DFT results

AlTaO4 (Pbcn), ion: Cu, by: interstitial, directions: 1 by a search for hops corrected in HSE06 (with a learned potential, which alone relaxed some or all structures) (remark: here with no correction for the supercell's size) => copper interstitial migration energy along the most favorable pathway (HSE06) 1.18 eV
cubic zirconium(IV) silicate (F-43m) by a search for hops corrected in HSE06 (with a learned potential, which alone relaxed some or all structures) => copper interstitial migration energy along the most favorable pathway (HSE06) 0.664 eV
tetragonal Ca2Ge7O16 (P-4b2) by HSE06 (on a learned potential's structures, which DFT didn't relax again where its forces were small, with any size correction from that potential's own relaxations, and in HSE06's lattice) => copper interstitial migration energy along the most favorable pathway (HSE06) 1.969 eV
orthorhombic zinc gallium oxide (Imma) by HSE06 (on a learned potential's structures, which DFT didn't relax again where its forces were small, with any size correction from that potential's own relaxations, and in HSE06's lattice) => copper interstitial migration energy along the most favorable pathway (HSE06) 0.383 eV